First-principles data

According to r2SCAN+D3(BJ), W2S3Te (space group P2/m) has a formation energy of -0.74 eV/atom.